Calculated properties

Crystal; Symmetry; System; Theory; Remark; a_iso(¹⁷O) [MHz]; ¹⁷O anisotropic HFCC A_aniso (A∥ = A_iso + 2A_aniso) [MHz]
monoclinic ZrO2; P21/c; Mg on Zr's site next to interstitial H, charge 0, spin 1/2, about C1 symmetry, nucleus: O with 3 Zr at 2.08 to 2.17 Å and 1 O at 2.35 Å, 2.35 Å from the atom with the most spin; r²SCAN on HSE06 geometries; "this charge is never the stable one; in a test radical the isotropic part was over 25% off the all-electron value"; -49.7; -39.5